{"compound": "InLuY₂Mg₂", "space_group": "P-3m1", "method": "MACE-MPA-0 (machine-learned potential)", "energy of formation [eV/atom]": -0.26}
{"compound": "Sn₄EuCa", "space_group": "P2/m", "method": "vdW-DF-cx+U", "net moment [μB/atom]": 1.17}
{"compound": "A15 IrMo₃", "method": "BEEF-vdW", "density of states within about 0.2 eV of the Fermi level [states/eV per atom]": 1.269}
{"compound": "anatase titania", "method": "r²SCAN", "calculated band gap [eV]": 2.53, "experimental value": "band gap 3.29 eV (anatase)"}